Crystal & Space group & Case & Theory & Result \\
\hline
Ni3GeS5 & R-3m & - & r2SCAN+rVV10 & calculated min. direct gap 0.56 eV \\
MnCo2B & Immm & (013) surface & r²SCAN & electron work function 4.66 eV \\
Ba$_{8}$MgCr$_{2}$TiRu$_{4}$O$_{24}$ & P4/mmm & - & r²SCAN & compression modulus 163 GPa \\
Lu2VMnC3 & Cm & double counting: fixed, bands: r2scan, kelvin: 600 & r2SCAN+DMFT at 600 K with a fixed double counting, paramagnetic & paramagnetic DMFT band gap 0.0 eV; largest PM-state long-lived site magnetic moment along one axis calculated with DMFT 0.61 Bohr magnetons; maximum DMFT instantaneous local moment √⟨m_z²⟩ 2.04 Bohr magnetons \\
CuFe$_{2}$O$_{4}$ & Imma & transition: Néel & r2SCAN linear response, Monte Carlo & T_N (linear response) 720 K \\
ordered Mg$_{0.5}$Cd$_{0.5}$Sb & P4$_{2}$/mmc & - & r2SCAN+rVV10 & volume 35.1 Å3/atom \\
Na$_{4}$Se$_{5}$Tc & P-1 & spin polarisation off & r²SCAN & E$_{f}$ -0.79 eV/atom \\
ordered Sn$_{0.5}$Si$_{0.5}$ & F-43m & - & r²SCAN & ρ 4.48 g/cm3; E$_{coh}$ per atom 3.81 eV/atom \\
L10 NiPt & - & (110) surface & r²SCAN & electron work function 5.06 eV \\
ScTa2Mo2Co10Zn5 & I4/mmm & double counting: fixed, bands: pbesol, kelvin: 600 & PBEsol+DMFT at 600 K with a fixed double counting, paramagnetic & paramagnetic DMFT band gap 0.0 eV; mass renormalisation factor within DMFT 1.63; linear specific-heat coefficient γ (DMFT, per f.u.) 105.2 mJ/(mol K²); largest PM-state long-lived site magnetic moment along one axis calculated with DMFT 0.40 Bohr magnetons; maximum DMFT instantaneous local moment √⟨m_z²⟩ 1.75 Bohr magnetons \\
HgNiO$_{2}$ & P6$_{3}$/mmc & - & r2SCAN+U & E$_{f}$ -0.84 eV/atom \\
BaLaNbO5 & P4/nmm & - & r²SCAN & volume 16.6 Å3/atom \\
CuFeSc2O5 & P-6m2 & - & r2SCAN+U+rVV10 & compression modulus 176 GPa \\
tavorite-type LiNi(SO$_{4}$)F & - & (01-1) surface & r2SCAN+U & surface formation energy 0.60 J m-2 \\
zinc-blende LiF & - & - & r2SCAN+rVV10 & magnetic moment per atom 0.00 μB per atom \\
K$_{2}$SnO$_{3}$ & Pnma & (011) surface & r²SCAN & surface formation energy 0.44 J m-2 \\